| Formula | System | Functional | Remark | Surface reaction barrier starting from the adsorbed state [eV] | Energy of the transition state with respect to the separated reactants [eV] |
|---|---|---|---|---|---|
| Si(100)-(2×1), with one H on each dimer atom | reaction Si-H* + MoO2(acac)2 → Si-MoO2(acac)* + Hacac (MoO2(acac)2 = bis(acetylacetonato)dioxomolybdenum), 2.36 nm² cell | HSE06-D3(BJ)//r2SCAN+rVV10 | r2SCAN+rVV10 missed its lab check on barriers | 2.17 | 1.15 |
| α-cristobalite SiO2(101) with 4.9 NH2 per nm² | reaction Mo(CO)6 → MoC6O6(NH2)* (in which the surface's Si-N bond parts, with what it took from the surface in brackets), 1.63 nm² cell | ωB97M-V//r2SCAN+rVV10 | r2SCAN+rVV10 missed its lab check on barriers; the slab has a lower form; the surface is metastable, as it has a lower form | 1.76 | 1.23 |